Formula	Symmetry	System	Functional	Remark	Result
Ca2Pt5P2	P4/mmm	Hf substituting for Ca (16-fold site), 1 in 8	r2SCAN+SOC	-	mean density of states in a window of roughly ±0.4 eV centred on E_F 0.287 states/eV per atom
trigonal La2PdAl6(10-10)	P-3m1, #164	15.7 Å thin film	HISS	-	calculated bandgap 0.0 eV
beta-gallium monosulfide	P6_3/mmc, #194	Mn-for-Ga substitution, substituted fraction x = 1/16	r2SCAN+rVV10	-	energy of substitution 0.7 eV
tetragonal Ti8Si(1 0 0)	I4/mmm, #139	17.2 Å thin film	WC	-	mean density of states in a window of roughly ±0.2 eV centred on E_F 1.276 states/eV per atom
orthorhombic MgCdSTe	I2_12_12_1, #24	neutral interstitial O, relative to the pure elements, supercell of 32 atoms	r²SCAN	-	formation energy E_f -1.0 eV
orthorhombic Ta5Ru6Pt	Immm, #71	-	PBEsol	-	mean density of states in a window of roughly ±0.4 eV centred on E_F 0.620 states/eV per atom; G_VRH 98.65 GPa; VRH Young's modulus 264.7 GPa; polycrystalline Poisson's ratio ν (Hill average) 0.342; longitudinal sound speed in the polycrystalline material 5.158 km/s; speed of sound (shear waves, polycrystal) 2.529 km/s
trigonal Mg6Ag2Ga	P-3m1, #164	neutral Mg vacancy defect (next to 3 Ag, 1 Ga and 10 Mg), 36 atoms/cell	PBEsol	-	mean density of states in a window of roughly ±0.4 eV centred on E_F 0.315 states/eV per atom
hexagonal Sc2RhGa3(10-10)	P6_3/mmc, #194	4.5 Å thin film	r2SCAN+rVV10	-	mean density of states in a window of roughly ±0.2 eV centred on E_F 0.705 states/eV per atom
trigonal Ag3ZnAl6	P-3m1, #164	neutral Al antisite on the Ag site (site 2 of 2), 40 atoms/cell	r²SCAN	-	mean density of states in a window of roughly ±0.4 eV centred on E_F 0.309 states/eV per atom
BeZn2S3	Imm2	Cu substituting for Be, 1 in 5	PBEsol	doubtful	total spin magnetic moment of the cell 0.334 Bohr magnetons; highest spin moment of any atom 0.119 Bohr magnetons
tetragonal Nb8V	I4/mmm, #139	neutral Nb vacancy defect (14-fold site), vanadium-rich, 27 atoms/cell	HSE06	doubtful: it includes the strain energy of another functional's geometry	formation energy E_f 3.2 eV
Hf4PtPd	P4/mmm	-	SCAN	-	mean density of states in a window of roughly ±0.4 eV centred on E_F 0.547 states/eV per atom
tetragonal K2Mg2AsSb	P4mm, #99	-	r²SCAN	-	electron effective mass m* 0.20 mₑ
hexagonal HfAuIn	P-6m2, #187	-	PBEsol	-	θ_D from elastic constants 248.0 K
monoclinic SrAgBiSe3	P2_1/m, #11	-	PET-MAD-S 1.6 (machine-learned potential)	-	G_VRH 19.58 GPa; VRH Young's modulus 50.50 GPa; polycrystalline Poisson's ratio ν (Hill average) 0.289; longitudinal sound speed in the polycrystalline material 3.206 km/s; speed of sound (shear waves, polycrystal) 1.746 km/s; θ_D from elastic constants 191.8 K
CaYPd6	P-6m2	neutral Ca interstitial, 24-atom cell	HSE06	-	mean density of states in a window of roughly ±0.4 eV centred on E_F 0.244 states/eV per atom